Calculated properties

Crystal  Symmetry  Functional  Result
RbSrBO3  P6_3/mmc, No. 194  r2SCAN  D_calc 4.10 g/cm³; formation energy ΔEcp relative to the most competing phases 22 meV atom⁻¹; cohesion energy 5.57 eV per atom
Pd-In-Al compound Pd2InAl  Fm-3m, No. 225  r2SCAN, harmonic  lowest Γ-point optical phonon frequency (r2SCAN, negative if imaginary) 109 cm^-1; highest zone-centre mode frequency from r²SCAN, neglecting LO–TO splitting 212 cm^-1; minimum r2SCAN phonon frequency at cell-doubling zone-boundary points (negative if imaginary) 32 cm^-1; wavenumber of the largest imaginary mode at the r²SCAN level (written as negative, 0 if absent) 0 cm^-1; max. phonon freq. (r2SCAN) 246 cm^-1; r²SCAN mean phonon frequency 136 cm^-1